DFT results

- SiGeN2O (Cm), 2 + 2 superlattice: PBE+D3(BJ) electron effective mass m* 0.45 m_e
- NiRuGeSi (No. 1), 2 + 2 superlattice: PBE enthalpy of formation -0.41 eV/atom
- cubic BaZrO3 (Pm-3m): PBE+U electron effective mass m* 0.48 m_e
- AlVSe2S2 (Pm), 1 + 1 superlattice: r2SCAN average DOS within approximately ±0.4 eV of the Fermi level 0.373 states/eV per atom, degree of spin polarisation around E<sub>F</sub> 44.72 %, maximum site-projected spin moment 0.799 μB
- Pb2CSn (P3m1): PET-OMAD-S (machine-learned potential) second-order elastic constant C<sub>44</sub> 1.78 GPa, maximum zone-centre vibrational frequency of the computational cell 524.7 cm^-1, Poisson's ratio (Hill) 0.416
- Na<sub>6</sub>ZnAl<sub>2</sub> (No. 12): SevenNet-l3i5 (machine-learned potential) Debye temperature (elastic) 217.8 K
- ordered PdSi<sub>0.5</sub>Ge<sub>0.5</sub> (No. 26), 1 + 1 superlattice: PET-OMAD-S (machine-learned potential) Debye temperature (elastic) 335.2 K
- Nb2HfCN2 (I4/mmm): PBE lattice constant a 3.182 angstrom, length of lattice vector c 13.40 angstrom, D<sub>calc</sub> 9.896 g/cc, average nearest-neighbor distance ⟨d<sub>NN</sub>⟩ 2.221 angstrom, mean separation ⟨d⟩ between niobium and its 6 closest neighbors 2.243 angstrom
- ordered PtGe<sub>0.5</sub>Si<sub>0.5</sub> (No. 26): PBE enthalpy of formation -0.55 eV/atom
- SnBiSbTe<sub>4</sub>, two-dimensional crystal, two layers, turned 180°, Te over Sb: rev-vdW-DF2 calculated electronic band gap 0.48 eV
- Y<sub>3</sub>SiGeF (No. 115), 2 + 2 superlattice: PBE enthalpy of formation -1.27 eV/atom
- ordered In<sub>0.5</sub>Ga<sub>0.5</sub>Te, two-dimensional crystal, two layers, turned 180°, Te over Te: HSE06@PBE (remark: doubtful) E<sub>vac</sub> − E<sub>CBM</sub> 3.81 eV
- BiSbSe2Te, sheet, two layers, parallel, Se over Sb: PBEsol+D3 calculated electronic band gap 0.62 eV
- NbWSe<sub>2</sub>S<sub>2</sub> (No. 187), 2 + 2 superlattice: GFN1-xTB (tight binding) average DOS within approximately ±0.4 eV of the Fermi level 0.573 states/eV per atom
- Zr2S2SeTe (Cm): r2SCAN (remark: doubtful: it includes the strain energy of another functional's geometry) enthalpy of formation -1.54 eV/atom
- ZrSSe, two-dimensional crystal, two layers, turned 180°, S over S: HSE06@PBE calculated electronic band gap 1.44 eV